Formula; System; Theory; Remark; C_Q(²H) [MHz]; Asymmetry ηQ of the quadrupole coupling tensor
reduced-density amorphous InGaZnO₄ (ρ = 5.24 g cm⁻³); "H atom (neighbours Ga at 1.65 Å (which has 4 O), In at 1.96 Å (5 O); nearest O at 2.48 and 2.50 Å) at interstitial H (charge -1; as H on metal; nearest metals Ga at 1.6 Å, In at 2.0 Å, Ga at 2.9 Å, Ga at 3.1 Å and Ga at 3.1 Å)"; r²SCAN; "such values missed their lab check, which had only other elements; a learned potential made the glass; usually not the lowest form at this charge"; 0.080; 0.11